First-principles data

Calculations on gadolinium-doped wurtzite Al0.67Sc0.33N (8.33% of cation sites) (stress-free, one quasi-random Al28Sc16Gd4N48 cell) with HSE06 (remark: not checked against measurements) yield a cell length a of 3.329 Å and a c of 5.046 Å.
With LDA, we obtain for perovskite BaTiO3 with 1 Ba substituting for Ti and 1 O vacancy per 8 formula units (lowest arrangement found, stress-free, space group Cm, pseudocubic axes a ≤ b ≤ c) (remark: not checked against measurements; its symmetry isn't settled) an a-axis length of 3.974 Å, a lattice parameter b of 3.974 Å, a lattice constant c of 4.362 Å, a formula-unit volume of 68.89 Å^3, an average inter-octahedral bond angle at the shared anions of 163.5 deg and a maximum lattice angle deviation from 90° of 0.6 deg.
Calculations on B3-type AlN with cation-site occupancies of 16.7% Zn and 16.7% Hf (stress-free, one quasi-random Al32Zn8Hf8N48 cell) with r2SCAN (remark: not checked against measurements) yield a cell length a of 4.500 Å.
With r²SCAN+rVV10, we obtain for wurtzite Al0.67Sc0.33N co-doped with Mg on 2.08% of cation sites and O on 2.08% of anion sites (stress-free, one quasi-random Al31Sc16MgN47O cell) (remark: not checked against measurements) a cell length a of 3.267 Å and a c of 4.989 Å.
With HSE06, we obtain for wz-AlN:Sr,Hf with 4.17% Sr and 4.17% Hf as percentages of all cation sites (stress-free, one quasi-random Al44Sr2Hf2N48 cell) (remark: not checked against measurements) a cell length a of 3.162 Å and a c of 5.018 Å.
Calculations on iron-doped wurtzite AlN (4.17% of cation sites) (stress-free, one quasi-random Al46Fe2N48 cell) with r²SCAN+rVV10 (remark: not checked against measurements) yield a cell length a of 3.109 Å and a c of 4.982 Å.
With r²SCAN+rVV10, we obtain for vacancy-compensated Al-doped Pca2₁ HfO2, Al on 12.5% of cation sites and vacancies on 3.12% of O sites ((001) film at +2% biaxial strain, one quasi-random Hf28Al4O62 cell) (remark: not checked against measurements; a more distorted form of the stress-free polar phase is lower) a cell length a of 5.353 Å, a lattice constant b of 5.073 Å and a c of 4.977 Å.
Calculations on polar orthorhombic (Pca21) ZrO2 with Al on 6.25% of the cation sites and F on 3.12% of the anion sites (stress-free, one quasi-random Zr30Al2O62F2 cell) with r²SCAN+rVV10 (remark: not checked against measurements) yield a cell length a of 5.278 Å, a lattice constant b of 5.042 Å and a c of 5.072 Å.
With LDA, we obtain for Zn-substituted wurtzite Al0.67Sc0.33N, 18.8% on cation sites, with 6.25% of N sites vacant to compensate (stress-free, one quasi-random Al23Sc16Zn9N45 cell) (remark: not checked against measurements) a cell length a of 3.316 Å and a c of 4.879 Å.
With LDA, we obtain for layered hexagonal (held flat) Al0.83Sc0.17N with O on 6.25% of anion sites and compensating vacancies on 2.08% of cation sites (stress-free, one quasi-random Al39Sc8N45O3 cell) (remark: not checked against measurements) a cell length a of 3.343 Å and a c of 4.157 Å.
With HSE06, we obtain for wurtzite AlN alloyed with Y at 16.7% of cation sites, with Y filling contiguous (0001) planes in turn (stress-free, Al40Y8N48 cell) (remark: not checked against measurements) a cell length a of 3.208 Å and a c of 5.161 Å.
With r²SCAN+rVV10, we obtain for zincblende Al0.67Sc0.33N with 2.08% La cation substitution (stress-free, one quasi-random Al31Sc16LaN48 cell) (remark: not checked against measurements) a cell length a of 4.555 Å.
Calculations on vacancy-compensated Cd-doped Pca2₁ ZrO2, Cd on 6.25% of cation sites and vacancies on 3.12% of O sites (stress-free, one quasi-random Zr30Cd2O62 cell) with PBEsol (remark: not checked against measurements) yield a cell length a of 5.257 Å, a lattice constant b of 5.049 Å and a c of 5.110 Å.
With r2SCAN, we obtain for AlN:Zn,Ti (4.17 and 4.17 cat%, respectively), layered hexagonal structure with the layers fixed flat (stress-free, one quasi-random Al44Zn2Ti2N48 cell) (remark: not checked against measurements) a cell length a of 3.305 Å and a c of 4.171 Å.
With PBEsol, we obtain for perovskite SrTiO3 with 1 Sr replaced by La and 1 Ti by Al in a supercell of 4 formula units (lowest arrangement found, (001) film at 0% biaxial strain, space group P1, pseudocubic axes a ≤ b) (remark: not checked against measurements; for one orientation of the dopants) an a-axis length of 3.860 Å, a lattice parameter b of 3.860 Å, a lattice constant c of 3.875 Å, a formula-unit volume of 57.73 Å^3, an average inter-octahedral bond angle at the shared anions of 169.4 deg and a maximum lattice angle deviation from 90° of 0.2 deg.
Calculations on Al0.67Sc0.33N:Ti with compensating cation vacancies, layered hexagonal with the layers fixed flat, cation-site fractions 6.25% Ti and 2.08% vacant (stress-free, one quasi-random Al28Sc16Ti3N48 cell) with r²SCAN+rVV10 (remark: not checked against measurements) yield a cell length a of 3.446 Å and a c of 4.288 Å.
Calculations on B3-type AlN with cation-site occupancies of 16.7% Mg and 16.7% Ti (stress-free, one quasi-random Al32Mg8Ti8N48 cell) with PBEsol (remark: not checked against measurements) yield a cell length a of 4.461 Å.
Calculations on wurtzite GaN with Ca on 25% of the cation sites and Hf on 25% of the cation sites (stress-free, one quasi-random Ga24Ca12Hf12N48 cell) with r2SCAN (remark: not checked against measurements) yield a cell length a of 3.455 Å and a c of 5.312 Å.
With PBEsol, we obtain for zinc blende GaN with Ca on 16.7% of the cation sites and Ta on 8.33% of the cation sites (stress-free, one quasi-random Ga36Ca8Ta4N48 cell) (remark: not checked against measurements) a cell length a of 4.644 Å.
Calculations on wurtzite Al0.67Sc0.33N with La on 16.7% of the cation sites ((0001) film at -2% biaxial strain, one quasi-random Al24Sc16La8N48 cell) with r2SCAN (remark: not checked against measurements) yield a cell length a of 3.354 Å and a c of 5.290 Å.
Calculations on wurtzite AlN with B on 4.17% of the cation sites ((0001) film at +3% biaxial strain, one quasi-random Al46B2N48 cell) with PBEsol (remark: not checked against measurements) yield a cell length a of 3.184 Å and a c of 4.851 Å.
Calculations on (Ca, Zr)-codoped Al0.75Sc0.25N in the rocksalt structure (2.08% and 2.08% of cation sites, respectively) (stress-free, one quasi-random Al34Sc12ZrCaN48 cell) with PBEsol (remark: not checked against measurements) yield a cell length a of 4.204 Å.
With LDA, we obtain for h-BN-like AlN constrained to flat layers with 8.33% cation-site In forming continuous columns along [0001] (stress-free, Al44In4N48 cell) (remark: not checked against measurements) a cell length a of 3.307 Å and a c of 4.208 Å.
Calculations on cubic rocksalt (B1) Ga0.75Sc0.25N with 4.17% gadolinium substitution on the cation sublattice (stress-free, one quasi-random Ga34Sc12Gd2N48 cell) with LDA (remark: not checked against measurements) yield a cell length a of 4.293 Å.